Calculated properties

α-quartz silica, C–S defect pair (C_O–S_O) by HSE -> ε(+/0) − Ev 3.58 eV, Ec − ε(+/0) 4.21 eV